Compound  Symmetry  Theory  Average effective mass of holes with the HSE06 hybrid functional [m0]
ZnBeS2  Pna21  HSE06 with spin-orbit coupling where it matters, averaged at 300 K, over all directions  1.06